DFT results

Crystal	Method	Remark	E_ads (vs. isolated atom, negative = bound) [eV]
individual Cu ad-atom on Cu(100) whose topmost layer has one in four atoms replaced by Sb	r2SCAN+rVV10	this method missed its lab check on metal adatoms; the adatom is metastable, as it's lower once it enters or rearranges the surface; the added element's arrangement is assumed	-2.904